According to r²SCAN-D4//ωB97X-D3(BJ), the gas-phase reaction HfCp2Cl2 + cyclo[NHSiH2NHSiH2] → Hf(NHSiH2NHSiH2(cyclo[CHCHCHCHCH]))CpCl2 (second reactant: a molecular model of a silazane ring of two Si; surface modeled: silicon nitride) (remark: not checked against measurements; the new group bends back onto the metal, which a surface may not allow; a structure keeps a stray imaginary mode) has an enthalpy change of the reaction at 298 K of -28.2 kJ mol⁻¹.
According to ωB97M-V//ωB97X-D3(BJ), the gas-phase protolysis Ta(CH3)3Cl2 + CH3SH → Ta(CH3S)(CH3)2Cl2 + CH4 (remark: this method missed its lab check on transition metals' reaction enthalpies) has an enthalpy change of the reaction at 298 K of -102.2 kJ mol⁻¹, a reaction free energy ΔG at 100 °C and 1 bar of -94.7 kJ mol⁻¹, a reaction free energy ΔG at 200 °C and 1 bar of -92.3 kJ mol⁻¹, a reaction free energy ΔG at 300 °C and 1 bar of -89.7 kJ mol⁻¹ and a reaction free energy ΔG at 400 °C and 1 bar of -87.0 kJ mol⁻¹.
At the r²SCAN-D4//ωB97X-D3(BJ) level, the insertion MoBr4(g) + SiH2(g) → Mo(SiH2Br)Br3(g) (remark: the same calculation in ωB97M-V missed its lab check on transition metals' reaction enthalpies) shows an enthalpy change of the reaction at 298 K of -240.7 kJ mol⁻¹.
According to ωB97M-V//ωB97X-D3(BJ), the gas-phase ligand exchange Sn(C2H5)2(CH3)2 + Zn(C2H5)2 → Sn(C2H5)3(CH3) + Zn(C2H5)(CH3) (remark: not checked against measurements) has an enthalpy change of the reaction at 298 K of -9.2 kJ mol⁻¹, a reaction free energy ΔG at 100 °C and 1 bar of -7.9 kJ mol⁻¹, a reaction free energy ΔG at 200 °C and 1 bar of -7.5 kJ mol⁻¹, a reaction free energy ΔG at 300 °C and 1 bar of -7.0 kJ mol⁻¹ and a reaction free energy ΔG at 400 °C and 1 bar of -6.6 kJ mol⁻¹.
According to ωB97M-V//ωB97X-D3(BJ), gas-phase AlH(CH3)2 + CH3CH(CH3)OH ⟶ AlH(CH3CH(CH3)O)(CH3) + CH4 has an enthalpy change of the reaction at 298 K of -145.9 kJ mol⁻¹, a reaction free energy ΔG at 100 °C and 1 bar of -129.9 kJ mol⁻¹, a reaction free energy ΔG at 200 °C and 1 bar of -125.0 kJ mol⁻¹, a reaction free energy ΔG at 300 °C and 1 bar of -119.8 kJ mol⁻¹ and a reaction free energy ΔG at 400 °C and 1 bar of -114.5 kJ mol⁻¹.
At the CCSD(T)//ωB97X-D3(BJ) level, the homogeneous gas-phase protolytic reaction between WCl6 and H2O2 producing W(OOH)Cl5 and HCl (remark: the same calculation in ωB97M-V missed its lab check on transition metals' reaction enthalpies) shows an enthalpy change of the reaction at 298 K of -33.0 kJ mol⁻¹.
According to r²SCAN-D4//ωB97X-D3(BJ), the gas-phase insertion TaH3Cp2 + SiH2 → TaH2(SiH3)Cp2 (remark: the same calculation in ωB97M-V missed its lab check on transition metals' reaction enthalpies) has an enthalpy change of the reaction at 298 K of -283.9 kJ mol⁻¹.
At the CCSD(T)//ωB97X-D3(BJ) level, Sn(CH3)Cl3 + Al(CH3)3 → Sn(CH3)2Cl2 + Al(CH3)2Cl (gas-phase ligand exchange) (remark: not checked against measurements) shows an enthalpy change of the reaction at 298 K of -87.4 kJ mol⁻¹.
According to r²SCAN-D4//ωB97X-D3(BJ), the gas-phase oxidative addition Cu(acac) + SiH2Cl2 → CuH(SiHCl2)(acac) (acac: acetylacetonate) (remark: the same calculation in ωB97M-V missed its lab check on transition metals' reaction enthalpies; a species has a lower, rearranged form; a species is a high-lying triplet, not what would really form) has an enthalpy change of the reaction at 298 K of 108.2 kJ mol⁻¹.
According to PBE0-D3(BJ)//ωB97X-D3(BJ), WH(O)Cl3 + SiH4 → WH2(O)Cl2 + SiH3Cl (gas-phase ligand exchange) (remark: not checked against measurements) has an enthalpy change of the reaction at 298 K of -13.4 kJ mol⁻¹.
According to r²SCAN-D4//ωB97X-D3(BJ), the gas-phase protolysis SiI2(CH3)(N(CH3)2) + HI → SiI3N(CH3)2 + CH4 has an enthalpy change of the reaction at 298 K of -63.6 kJ mol⁻¹.
According to ωB97M-V//ωB97X-D3(BJ), the gas-phase reaction Mo(CO)5 + Si(OH)(OSiH3)3 → MoH(OSi(OSiH3)3)(CO)5 (second reactant: a molecular model of a lone silanol; surface modeled: silica) (remark: not checked against measurements; the path may end in a higher isomer of the product) has an enthalpy change of the reaction at 298 K of -35.4 kJ mol⁻¹, a reaction free energy ΔG at 100 °C and 1 bar of 37.3 kJ mol⁻¹, a reaction free energy ΔG at 200 °C and 1 bar of 57.7 kJ mol⁻¹, a reaction free energy ΔG at 300 °C and 1 bar of 78.1 kJ mol⁻¹ and a reaction free energy ΔG at 400 °C and 1 bar of 98.5 kJ mol⁻¹.